compound & case & method & remark & stable charge across the gap of Si0.75Ge0.25 [e] \\
\hline
Ge on Si's site near the interface of SiO2 on Si0.75Ge0.25(001) strained to Si & 1.2 Å into the amorphous SiO2 from interface 1, at a site bonded to 4 O & HSE06 & one site in one model; shallow levels aren't counted & 0.00 \\